Calculated properties

r2SCAN+rVV10 predicts that Ce2SbBr2 (P-3m1) has a DOS at E$_F$ with SOC of 0.97 per eV per atom.
r2SCAN gives Au$_4$CaCuZn$_2$ (R$\bar{3}$m, #166) an abs(C$_Q$) for Zn of 11.9 MHz and a highest-frequency Zn NQR line of 3.57 MHz.
r2SCAN predicts that Zr4Ni3As8 (P-4m2) has an energy width ΔE of the hyperbolic window of 0.00 eV and a mean interband ε″ (800–2500 nm) of 44.
r2SCAN predicts that MgNY$_2$ (P6$_3$/mmc, #194) has a shortest Y–N distance of 2.41 Å and a nearest-neighbour Mg–Mg distance of 3.48 Å.
r2SCAN predicts that Bi5Sb2O12 (C2/m) has an atomic volume of 15.6 Å3/atom.
r2SCAN shifted to the HSE06 gap predicts that BiGeF5 (P1) has a long-wavelength refractive index of 1.72, a high-frequency dielectric constant of 2.95, a n(589 nm) of 1.75, a zero-frequency electronic birefringence Δn(0) of 0.026, a double refraction for 589 nm light of 0.029 and an Abbe value of 33.
r2SCAN gives BiGdO$_4$ (P2$_1$/c, #14) a hole effective mass along b of 2.7 m₀, a hole effective mass at 17° from [101] of 6.7 m₀ and a hole effective mass at 17° from [10$\bar{1}$] of 30 m₀.
r2SCAN predicts that Ag$_3$BaGa$_2$ (Cmcm, #63) has an energy width ΔE of the hyperbolic window of 0.00 eV and a mean interband ε″ (800–2500 nm) of 41.
HSE06 predicts that CsGd(CO3)2 (P-1) has a calculated VBM–CBM gap of 6.68 eV.
r2SCAN predicts that Ti3Pt (Pm-3n) has an E$_f$ of -0.69 eV/atom.
r2SCAN+rVV10 predicts that RhSe$_4$V (Cm, #8) has a reflectivity at 450 nm of 45 %, a reflectivity at 550 nm of 44 %, a reflectivity at 633 nm of 44 % and a reflectivity at 650 nm of 44 %.
r2SCAN predicts that Ga$_3$La$_3$Ni (C2/m, #12) has a density of electronic states at ε$_F$ of 0.77 per eV per atom.
r2SCAN gives B$_4$Mn$_2$Mo$_3$Ti (Amm2, #38) a net magnetization of 0.00 μB/atom.
r2SCAN predicts that V5Zn2Ga2 (C2/m) has a Fermi-level DOS projected onto V 3d orbitals (per eV per V atom) of 0.93, a Fermi-level DOS projected onto Zn 3d orbitals (per eV per Zn atom) of 0.016, a Fermi-level DOS projected onto Ga 4s orbitals (per eV per Ga atom) of 0.019 and a Fermi-level DOS projected onto Ga 4p orbitals (per eV per Ga atom) of 0.15.
r2SCAN+rVV10 predicts that In$_2$Se$_5$ (I4/m, #87) has a G of 19.4 GPa, a Young modulus of 47.3 GPa, a Poisson's ratio σ of 0.22, a ρ$_{calc}$ of 5.49 g/cm3, a B of 27.3 GPa and an A$_U$ of 0.82.
r2SCAN+U shifted to the HSE06 gap predicts that CrF$_6$In$_2$K (Pnnm, #58) has an index of refraction for a-polarized light (589 nm) of 1.78, a b-axis refractive index at 589 nm of 1.81 and an index of refraction for c-polarized light (589 nm) of 1.82.
r2SCAN predicts that SrIr (P63/mmc) has a λ at the reflectance dip of 710 nm and a reflectance at the dip of 34 %.
r2SCAN gives Nb4WMo3 (P4/mmm) a plasma energy ħω_p of 7.77 eV, an rms band velocity at the Fermi level of 8.32 ×10⁵ m/s, an interconnect figure of merit ρλ of 7.17 ×10⁻¹⁶ Ω m², a lowest Drude plasma frequency of 7.29 eV, a largest principal plasma frequency of 8.00 eV and a best-axis ρλ of 6.75 ×10⁻¹⁶ Ω m².
r2SCAN+rVV10 gives BiCu$_2$Rb$_4$Sb (Amm2, #38) an atomic volume of 35.9 Å3/atom.
r2SCAN predicts that Bi$_2$NiSc$_4$ (I4/mcm, #140) has an absorptive part of the interband relative permittivity at 3 eV of 15 and an absorptive part of the interband relative permittivity at 5 eV of 8.2.
r2SCAN predicts that MgS$_4$Y$_2$ (Pnma, #62) has an atomic volume of 24.7 Å3/atom.
r2SCAN+U shifted to the HSE06 gap predicts that CoO$_2$Rb (I$\bar{4}$2d, #122) has a long-wavelength refractive index of 1.99, a high-frequency dielectric constant of 3.96, a n(589 nm) of 2.11, a zero-frequency electronic birefringence Δn(0) of 0.067, a double refraction for 589 nm light of 0.056 and an Abbe value of 8.7.
r2SCAN predicts that ZrCoSi (Pnma) has a Fermi-level DOS projected onto Zr 4d orbitals (per eV per Zr atom) of 0.58, a Fermi-level DOS projected onto Co 3d orbitals (per eV per Co atom) of 0.54 and a Fermi-level DOS projected onto Si 3p orbitals (per eV per Si atom) of 0.14.
r2SCAN gives Ag$_3$LaZn$_2$ (Cmcm, #63) an atomic volume of 20.2 Å3/atom.